DFT results

According to r²SCAN ΔSCF on r²SCAN+rVV10 geometries, a C atom (bonded to H and 2 N) of intact adsorbed imidazole on clean TiN(100) slab (coverage = 0.86/nm2) (remark: not checked against measurements) has an initial-state part of the C 1s shift (relative to C bonded to H and 2 N in gaseous imidazole, after adding the adsorbate-free surface's work function) of 1.19 eV.